DFT results

formula & space group & theory & single-axis share of the spin texture at the conduction band minimum in r²SCAN [%] & r2SCAN overall share of conduction-band-edge spins along a single axis [%] & ΔE_valley (VBM, r2SCAN) [meV] \\
\hline
Ga4SnSb2Te & I-42m & r2SCAN with spin-orbit coupling & 50 & 50 & 0.000 \\